{"compound": "C2 Hf1 Si1", "space_group": "R3m, No. 160", "method": "PBE", "remark": "doubtful", "conduction-band effective mass [m0]": 0.48}
{"compound": "ordered LiTa0.5Nb0.5O3", "space_group": "R3, No. 146", "method": "PBE", "E_form [eV per atom]": -2.6}
{"compound": "zincblende Sn0.5Ge0.5", "method": "r²SCAN", "shear modulus (VRH average) [GPa]": 36.11, "aggregate Young's modulus Y (VRH) [GPa]": 88.78, "elastic tensor component C11 [GPa]": 89.01, "elastic tensor component C12 [GPa]": 37.45, "elastic tensor component C44 [GPa]": 45.27}
{"compound": "S1 Se1 W1", "space_group": "R3m, No. 160", "method": "PBE+D3(BJ)", "E_form [eV per atom]": -0.8}
{"compound": "TlBiI4", "space_group": "Cmmm", "method": "GW (G₀W₀@PBE)", "computed energy gap [eV]": 1.6}
{"compound": "zincblende ZnO", "system": "-1.5% equibiaxial strain in (111)", "measured": "unstrained ZnO (zinc blende, F-43m): band gap = 3.27 eV", "method": "HSE06", "computed lowest direct band-gap energy E_dir [eV]": 2.239}
{"compound": "Na1 Sb1 Se1 Te1", "system": "2D sheet", "method": "PBEsol", "EA [eV]": 4.3}
{"compound": "silver chromium telluride (AgCrTe2)", "space_group": "R3m, No. 160", "system": "+1% equibiaxial strain in (0001)", "method": "PBE", "highest spin magnetic moment among all atomic sites [μ_B]": 3.065, "strain energy [meV atom⁻¹]": 1.003, "mean in-plane stress (negative in compression) [GPa]": 0.576}